First-principles data

- monoclinic hafnium(IV) oxide, sulfur–oxygen complex (S$_{\mathrm{O}}$–O$_{\mathrm{i}}$): DFT-r2SCAN (remark: S_O–O_i(0) has rearranged away from the named sites) metastable trap level E$_t$ − E$_v$ (+/0) 1.61 eV, metastable trap level E$_t$ − E$_v$ (0/-) 2.87 eV